Calculated properties

r²SCAN+rVV10 predicts that a polar Pca2_1 Hf0.5Zr0.5O2(001) slab between the (110) faces of two molybdenum electrodes shorted together (8 cation planes thick, ordered alloy, bcc Mo strained to fit the film, abrupt single-domain model, polarization counted from cubic fluorite, with Ti in place of all the outermost cations at its top interface, polarized toward the top interface) (remark: not checked against measurements) has a Φn(top interface) − Φn(stoichiometric top interface) of 0.69 eV.
PBEsol on r²SCAN+rVV10 geometries predicts that a RuAl(110)/Pca2_1-Hf0.5Zr0.5O2(001)/RuAl(110) heterostructure under short-circuit boundary conditions (8 cation planes thick, ordered alloy, CsCl-type RuAl strained to fit the film, abrupt single-domain model, polarization counted from cubic fluorite, with 1/2 O removed for each outermost cation at its top interface, polarized toward the top interface) (remark: not checked against measurements) has a Φn(top interface) − Φn(stoichiometric top interface) of -0.04 eV.
PBEsol on r²SCAN+rVV10 geometries gives a short-circuited TiN(111)/ZrO2(001)/TiN(111) capacitor with a polar Pca2_1 film and Ti-terminated electrodes (8 cation planes thick, rock-salt TiN strained to fit the film, abrupt single-domain model, polarization counted from cubic fluorite, with 1/2 H added for each outermost cation at its top interface, polarized toward the top interface) (remark: not checked against measurements; a band edge is near the Fermi level in r2SCAN+rVV10, so carriers may spill into the film in the reference capacitor; electrons in the film probably pin an interface's barrier in the reference capacitor) a Φn(top interface) − Φn(stoichiometric top interface) of 0.26 eV.
PBEsol on r²SCAN+rVV10 geometries gives a shorted capacitor of wurtzite Al0.67Sc0.33N (0001) between W(110) electrodes (8 cation planes thick, ordered alloy with zigzag chains of the rarer cation, bcc W strained to fit the film, abrupt single-domain model, with 1 N added for each outermost cation at its top interface, polarized away from the top interface) (remark: not checked against measurements; an electrode reconstructed) a Φn(top interface) − Φn(stoichiometric top interface) of 1.25 eV.